First-principles data

HSE06 hybrid DFT run on indium telluride In₂Te₅ in I4/m, (001) biaxial strain, ε = -1.5% finished: calculated smallest valence-to-conduction band gap at the same k-point = 1.650 eV, strain-induced change in total energy = 1.477 meV per atom, average in-plane stress (σxx + σyy)/2 (tensile > 0) = -0.471 GPa
HISS+SOC run on NaAsCO in R3̄ finished: calculated smallest valence-to-conduction band gap at the same k-point = 2.896 eV
WC run on CaSrPBr in R3m, at the lattice parameters of SrCaAsBr finished: calculated smallest valence-to-conduction band gap at the same k-point = 1.660 eV
HSE06 hybrid DFT run on gold aluminum sulfide AuAlS₂ in R3̄m, (0001) biaxial strain, ε = +1% finished: calculated smallest valence-to-conduction band gap at the same k-point = 3.083 eV
DSH+SOC run on rubidium silver thallium iodide Rb₂AgTlI₄ in P2/m, at the lattice parameters of Rb₂KTlI₄ finished: calculated smallest valence-to-conduction band gap at the same k-point = 4.799 eV
GW (G0W0@r²SCAN) run on Ca4Bi2O in I4/mmm finished: calculated smallest valence-to-conduction band gap at the same k-point = 2.363 eV
r²SCAN+SOC run on In4GaPAs4 in Imm2 finished: calculated smallest valence-to-conduction band gap at the same k-point = 0.217 eV
evGW0@r²SCAN run on Mg2InAl3O8 in R-3m finished: calculated smallest valence-to-conduction band gap at the same k-point = 6.363 eV